First-principles data

crystal; space group; system; observed; functional; remark; formation energy [eV/atom]
HfPTe; Immm; -; -; MACE-MPA-0 (machine-learned potential); -; -0.81
In₃GaSe₄; Cm; -; -; DFT-LDA; doubtful: it includes the strain energy of another functional's geometry; -0.47
CsRbHgTe; P4₂22; -; -; r2SCAN meta-GGA; -; -0.92
W2SeTe3; Pm; sheet, 1 layer; -; r²SCAN+rVV10; doubtful: it includes the strain energy of another functional's geometry; -0.15
indium arsenate; I4₁/amd; -; InAsO4 (phase not stated): formation enthalpy = -233.8 kcal/mol (298 K); DFT-LDA; doubtful: it includes the strain energy of another functional's geometry; -1.60
MgCu₂GeSe₄; I-42m; -; -; GGA-PBEsol; -; -0.46
PdPtSi2; Pmn21; -; -; AM05; doubtful: it includes the strain energy of another functional's geometry; -0.70
Mo₂Ta₃NbAl₂C₆; Pm; -; -; r2SCAN meta-GGA; -; -0.30
Au₆Cu₅In; P2/m; -; -; r²SCAN+rVV10; -; -0.07
Hf2Pt3Pd; P4mm; -; -; HSE06 hybrid DFT; doubtful: it includes the strain energy of another functional's geometry; -1.16
Cu₂MoCl₆; R-3; 2D form, 1 layer; -; DFT-LDA; doubtful: it includes the strain energy of another functional's geometry; -0.79
BiSbSe₂Te; R3m; -; -; DFT-LDA; doubtful: it includes the strain energy of another functional's geometry; -0.21
Ca₄NiS₆; R-3c; -; -; PET-OMat-S (machine-learned potential); -; -1.49
RhZnSb; F-43m; -; -; DFT-LDA; doubtful: it includes the strain energy of another functional's geometry; -0.29
Hf2AlB6; P6/mmm; -; -; r²SCAN+SOC; doubtful: it includes the strain energy of another functional's geometry; -0.66
Rh2PdZn3; P4/mmm; -; -; HSE06 hybrid DFT; doubtful: it includes the strain energy of another functional's geometry; -0.63
Ir₂Ni₁₀Cu₃Au; Pmmm; -; -; SevenNet-l3i5 (machine-learned potential); -; 0.07
ScSbSeTe2; C2/m; sheet, 1 layer; -; r²SCAN+D3(BJ); -; -0.88
TeSO₄; Ima2; -; -; BEEF-vdW; doubtful: it includes the strain energy of another functional's geometry; -1.04
InAlO₃; Pnma; -; -; GGA-PBEsol; -; -2.33
As₅P; Aem2; -; -; PET-MAD-S 1.6+D3(BJ) (machine-learned potential); doubtful: it relaxed to a cell whose proportions differ from the given one's by over 8%; 0.02
Rh3CoNi12; P4/mmm; -; -; r2SCAN meta-GGA; -; 0.01
Sc₃Hf; Pmmn; -; -; r2SCAN meta-GGA; -; 0.03
CsCdTlCl₆; P312; -; -; MACE-MPA-0 (machine-learned potential); -; -1.29
In2GaP2Sb; I-4m2; -; -; r²SCAN+rVV10; -; -0.26
Ti2CoAl3; P63/mmc; -; -; GGA-PBEsol; -; -0.44
Sr2TiO3F2; P4/nmm; -; -; BEEF-vdW; doubtful: it includes the strain energy of another functional's geometry; -3.49
Sc₄SnSe₂S; Imma; -; -; PET-MAD-S 1.6 (machine-learned potential); -; -1.57
antimony pentaselenide; C2/m; -; -; SevenNet-l3i5+D3(BJ) (machine-learned potential); -; -0.06
nickel(III) phosphate; I4₁md; -; -; TPSS; doubtful: it includes the strain energy of another functional's geometry; -1.33
wurtzite cadmium oxide; -; -; CdO (monteponite, Fm-3m): formation enthalpy = -258.2 kJ/mol; DFT-LDA; -; -1.09
BaNbRhO₆; P312; -; -; DFT-LDA; doubtful: it includes the strain energy of another functional's geometry; -2.35